Computed values

Formula, Symmetry, experiment, Method, κ_lat along the a axis at 300 K from the phonon Boltzmann equation in r2SCAN [W m-1 K-1], "Component of the lattice thermal conductivity tensor along b at 300 K (DFT-r2SCAN, BTE) [W m-1 K-1]", Lattice thermal conductivity κ_L in the c direction at 300 K from the phonon BTE with the r2SCAN functional [W m-1 K-1], "Phonon mean free path at 50% cumulative lattice thermal conductivity at 300 K (BTE, r2SCAN) [nm]", "Average LTC at 300 K excluding isotope scattering, from r2SCAN Boltzmann transport calculations [W m-1 K-1]", Four-phonon scattering fraction for heat-carrying modes at 300 K from the Boltzmann transport equation with r2SCAN [%]
Ca2GeO4, Pnma, "Ca2GeO4 (cunyite, Pnma): thermal conductivity 0.03 W/(cm K), or 3 W/(m K) (298 K, Cr4+-doped laser crystal)", DFT (r2SCAN), 5.12, 7.94, 8.06, 47.9, 7.17, 3.4